DFT results

PET-OMat-S (machine-learned potential) gives Cd5ZnS2Te4 (Cm, #8) a compression modulus of 40 GPa. MACE-MPA-0 (machine-learned potential) gives TiNb6Ge (Amm2, #38) a compression modulus of 170 GPa. MACE-MPA-0 (machine-learned potential) predicts that Lu4AlSiNO8 (P21/c, #14) has a compression modulus of 149 GPa. BLYP gives Cs2RuF6 (P-3m1, #164) a compression modulus of 21 GPa. MACE-MPA-0 (machine-learned potential) gives Mg2ZrPbO6 (R3, #146) (in the Mg2ZrSnO6 lattice) a compression modulus of 164 GPa. BEEF-vdW predicts that Cu7Ag (Fm-3m, #225) (in the Pd7Ag lattice) has a compression modulus of 33 GPa. PET-OMat-S (machine-learned potential) gives Li5Co2S4Br (Imm2, #44) a compression modulus of 29 GPa. SevenNet-0 (machine-learned potential) gives Y2Cu2Al (Cmmm) a compression modulus of 71 GPa. SevenNet-l3i5 (machine-learned potential) gives Rh5CoAl6 (Cmmm, #65) a compression modulus of 200 GPa. GGA-PBEsol predicts that Sr2ZrPd3Sb4 (P-4m2) has a compression modulus of 83 GPa. PET-OMAD-S (machine-learned potential) gives GaAl6P6Sb (R3m, #160) a compression modulus of 76 GPa. GGA-PBEsol gives PtBi (P63/mmc) (on the lattice of PtSb) a compression modulus of 191 GPa. LDA predicts that Fe2CoPdNi4 (P4/mmm) has a compression modulus of 243 GPa. PET-OMat-S (machine-learned potential) predicts that GaAl5P5Sb (P3m1) has a compression modulus of 72 GPa. GGA-PBEsol gives Hg2Cd5S7 (I-4m2, #119) a compression modulus of 61 GPa. r²SCAN predicts that TaPt2 (Fd-3m, #227) (remark: doubtful) has a compression modulus of 277 GPa. r²SCAN gives Cs4Au2PBi (Amm2) a compression modulus of 16 GPa. r²SCAN predicts that Co3Ru2 (P4/mmm, #123) has a compression modulus of 195 GPa. r²SCAN gives ordered Hf0.25Zr0.75S1.5Se0.5 (R-3m, #166) a compression modulus of 44 GPa. GGA-PBEsol predicts that Cs2PbCl2At2 (I4/mmm, #139) has a compression modulus of 15 GPa. BEEF-vdW gives PbIn2O4 (Fd-3m) a compression modulus of 109 GPa. PET-MAD-S 1.6 (machine-learned potential) predicts that Al2B2P3As (P3m1) has a compression modulus of 102 GPa. SevenNet-0 (machine-learned potential) predicts that Ca2FeRh3 (R-3m) (remark: not the ground state) has a compression modulus of 92 GPa. PET-OMat-S (machine-learned potential) gives Sr2NiO3Cl (P4/nmm, #129) a compression modulus of 57 GPa. PET-OMat-S (machine-learned potential) gives Mn2Hg5Ga (Pbam) (remark: not the ground state) a compression modulus of 35 GPa. HSE gives TaPd2Au (I4/mmm) a compression modulus of 222 GPa. r²SCAN predicts that In2Al4As3Sb3 (P3m1, #156) has a compression modulus of 58 GPa. GGA-PBEsol predicts that NaLaCu2I6 (R-3) has a compression modulus of 16 GPa. r²SCAN gives HfBi2Sb (Cmc21, #36) a compression modulus of 70 GPa. SevenNet-l3i5+D3(BJ) (machine-learned potential) gives CeOI2 (R3m, #160) a compression modulus of 37 GPa. r²SCAN predicts that Mg6NiGa2 (P-62m, #189) has a compression modulus of 55 GPa. HSE gives Ni2In3Bi (Fmm2, #42) a compression modulus of 85 GPa.